Calculations on 4H-silicon carbide (space group P6_3mc) with MACE-MPA-0 (machine-learned potential) yield a total-energy difference E − E_R3m of 1.06 meV per atom. With PW91, we obtain for 4H-zinc sulfide (space group P6_3mc) (remark: doubtful: it includes the strain energy of another functional's geometry) a total-energy difference E − E_R3m of 0.19 meV per atom. With SCAN, we obtain for zinc-blende SiGe (space group F-43m) (remark: doubtful: it includes the strain energy of another functional's geometry) a total-energy difference E − E_R3m of 2.84 meV per atom. With GGA-PBEsol, we obtain for MgZnO2 (space group P3m1) a total-energy difference E − E_R3m of -15.16 meV per atom. With PET-OMAD-S (machine-learned potential), we obtain for SiSn (space group P6_3/mmc) a total-energy difference E − E_R3m of 182.5 meV per atom. With PBE+D3(BJ), we obtain for magnesium aluminate (space group Imma) (remark: doubtful: it includes the strain energy of another functional's geometry) a total-energy difference E − E_R3m of -3.81 meV per atom. Calculations on potassium niobate (space group C2/m) with SevenNet-0 (machine-learned potential) yield a total-energy difference E − E_R3m of 82.53 meV per atom. Calculations on orthorhombic perovskite cadmium metastannate with GGA-PBEsol yield a total-energy difference E − E_R3m of -214.3 meV per atom. Calculations on rhenium ditelluride (space group P6_3/mmc) with SevenNet-0 (machine-learned potential) (remark: doubtful: it includes the strain energy of another functional's geometry) yield a total-energy difference E − E_R3m of 1.05 meV per atom. With DFT-LDA, we obtain for Pb2SSe (space group P4/mmm) (remark: doubtful: it includes the strain energy of another functional's geometry) a total-energy difference E − E_R3m of -289.2 meV per atom. With GGA-PBE, we obtain for tetragonal lead titanate a total-energy difference E − E_R3m of -23.18 meV per atom. With GGA-PBE, we obtain for Cd2SeTe (space group P3m1) a total-energy difference E − E_R3m of 2.65 meV per atom. With PET-OMat-S (machine-learned potential), we obtain for MgCdTe2 (space group I-42d) a total-energy difference E − E_R3m of -0.76 meV per atom. Calculations on bismuth antimonide (space group P6_3mc) with PET-OMat-S (machine-learned potential) yield a total-energy difference E − E_R3m of 116.0 meV per atom. With r²SCAN+rVV10, we obtain for rock-salt germanium telluride a total-energy difference E − E_R3m of 25.91 meV per atom. Calculations on CdS2Zn (space group P3m1) with GGA-PBEsol yield a total-energy difference E − E_R3m of 0.95 meV per atom. Calculations on LiS2Sb (space group I4_1/amd) with PET-MAD-S 1.6 (machine-learned potential) yield a total-energy difference E − E_R3m of -117.1 meV per atom. With LAK, we obtain for MgSe2Zn (space group R-3m) a total-energy difference E − E_R3m of 269.4 meV per atom. With r2SCAN meta-GGA, we obtain for barium titanate (space group Amm2) (remark: doubtful: it includes the strain energy of another functional's geometry) a total-energy difference E − E_R3m of 0.41 meV per atom.